Calculated properties

formula  space group  method  formation enthalpy [eV atom⁻¹]
Zr2TaC3  I4/mmm  r2SCAN  -0.91
RbAgPS3  P21/c  r2SCAN  -0.72